First-principles data

Q: What does PET-MAD-S 1.6 (machine-learned potential) give for Cu2 Sc2 Sn1 (P4/mbm, tetragonal)?
A: The K0 is 81 GPa.

Q: What does r2SCAN give for Ni5Si (P-62m)?
A: The ΔEf is -0.24 eV atom⁻¹.

Task: estimate the PBEsol result for the (001) surface of Cu8Sn (I4/mmm) (3.7 Å film).
Answer: work function 4.58 eV

Q: What does BLYP give for the (11-20) surface of AuCu5Sn6 (P-31m) (3.6 Å film) (remark: doubtful: it includes the strain energy of another functional's geometry)?
A: The surface energy per unit area is 0.45 J m-2.

Task: estimate the r2SCAN result for the (11-20) face of Co2 Ni1 Pd3 (P3m1, trigonal) (film thickness 3.9 Å).
Answer: work function 4.52 eV

Q: What does r2SCAN give for Ta substituting for Zr (site 1 of 2) in Hf3Zr2Se6Te4 (P3m1) (1 in 6) (remark: doubtful: it includes the strain energy of another functional's geometry)?
A: The substitution energy is 2.30 eV.

Task: estimate the PBEsol result for a neutral Te vacancy (site 1 of 2) in La5GaTe8 (I-4) (28-atom cell).
Answer: calculated largest energy gap near the Fermi level 0.788 eV and calculated energy separation between the highest filled and lowest empty states 0.000 eV

Q: What does HSEsol give for the (0001) surface of Fe3Si (P63/mmc) (4.1 Å film) (remark: doubtful)?
A: The work function is 4.85 eV.

Task: estimate the BLYP result for a neutral missing palladium atom (site 1 of 2) in In1 Pd6 Sb1 (P-6m2, hexagonal) (supercell size: 24 atoms).
Answer: density of states within about 0.4 eV of the Fermi energy 0.436 states/eV per atom

Q: What does r2SCAN give for cadmium metastannate (CdSnO3) (R3c, rhombohedral)?
A: The hole eff. mass (directional harmonic avg.) is 2.173 m0.

Task: estimate the SCAN result for In6 O8 Ta1 V1 (Pmm2, orthorhombic).
Answer: calculated band-gap energy 1.44 eV

Q: What does r2SCAN give for a cerium atom occupying a vanadium lattice site in strontium orthovanadate (Sr3V2O8) (R-3m, rhombohedral) (site fraction 1/4)?
A: The substitution energy is 3.46 eV.